{"compound": "amorphous SiO2 with 4.1×10¹⁴ OH/cm²", "system": "HfCl4 adsorbed on a full inhibitor layer of butyltrihydroxysilane (bound by Si(nBu)(OH)3 + H* → SiC4H11O2* + H2O; 2.8 per nm²), less one molecule per cell,, cell footprint 1.45 nm², gas pressure set to 10 Pa", "method": "transition-state theory on r²SCAN+rVV10", "remark": "not checked against measurements; one patch of a glass that a learned potential made; the slab has a lower form; with estimated vibrations", "log10 of the equilibrium site occupancy (fraction of sites) by the intact molecule at 250 °C, neglecting reactions": 0.0}
{"compound": "bare ruthenium(0001)", "system": "Hf(NO3)4 adsorbed on a full inhibitor layer of acetic acid (bound by AcOH → C2H3O2* + ½ H2; 7.6 per nm²), cell footprint 1.57 nm², gas pressure set to 10 Pa", "method": "transition-state theory on r²SCAN+rVV10", "remark": "not checked against measurements; the adsorbed precursor is ionized, so this holds only at about one per cell; with estimated vibrations", "log10 of the equilibrium site occupancy (fraction of sites) by the intact molecule at 250 °C, neglecting reactions": -6.6}
{"compound": "amorphous Si3N4 with 4.3 NH2 and 4.3 NH per nm²", "system": "(cyclopentadienyl)tris(dimethylamido)hafnium adsorbed on a full inhibitor layer of acetylacetone (enol) (bound by Hacac + NH2* → C5H7O2* + NH3; 3.4 per nm²), 1.16 nm² cell, gas at 10 Pa", "method": "transition-state theory on rev-vdW-DF2//r²SCAN+rVV10", "remark": "not checked against measurements; one patch of a glass that a learned potential made; the slab has a lower form; with estimated vibrations", "log10 of the equilibrium site occupancy (fraction of sites) by the intact molecule at 250 °C, neglecting reactions": -12.0}